Calculated properties

Compound, System, Theory, Remark, Frequency below which phonons carry 50% of the heat [THz], Cutoff phonon mean free path for 50% accumulation of κ_lat [nm]
c-BN, "C_i defect, charge state -1, 1 unpaired electron, free-carrier scattering neglected, defect concentration 1 × 10²⁰ cm⁻³, T = 300 K, RTA", r2SCAN + T-matrix and Boltzmann transport, this method missed its lab check on dopants that give free carriers; the defect's scattering is probably a little low; leaves out scattering by the defect's spin or reorientation, 6.3, 410